Calculated properties

At the GGA-PBEsol level, Nb randomly substituted for Al in cubic RuAl (Pm-3m, no. 221) (11.8 per 100 lattice sites, or 24% of the Al sites) shows a typical nearest-neighbor distance d(Nb–Nb) of 3.13 Å, a typical shortest Nb–Al distance for each Nb atom of 2.97 Å, a typical shortest Nb–Ru distance for each Nb atom of 2.59 Å, a typical nearest-neighbor distance d(Al–Al) of 2.97 Å, a typical shortest Al–Ru distance for each Al atom of 2.58 Å and a typical nearest-neighbor distance d(Ru–Ru) of 2.97 Å.

According to GGA-PBEsol, randomly placed Nb atoms on Cu sites in Cu (Fm-3m) (2.9 per 100 lattice sites) has a typical nearest-neighbor distance d(Nb–Nb) of 3.97 Å, a typical shortest Nb–Cu distance for each Nb atom of 2.57 Å and a typical nearest-neighbor distance d(Cu–Cu) of 2.49 Å.